DFT results

compound, case, method, remark, "−E_ads, relative to the free atom (positive for stable adsorption) [eV]"
isolated Bi adatom on H-covered Si(111) (H bound 1:1 to the top-layer Si atoms), not reacted with the substrate, rev-vdW-DF2, the same calculation in r2SCAN+rVV10 missed its lab check; rests on an intact structure that is metastable against reacting with the surface, 0.21